DFT results

- Ta on Ir's site in amorphous Ir45Ta55, mean over sites: PBEsol on r2SCAN geometries (remark: not checked against measurements; a learned potential made the glass; only 1 site gave a value; sites were chosen for an easy hop of the host's atom) impurity–vacancy binding energy with a neighboring V_Ir (positive values mean attraction) -0.19 eV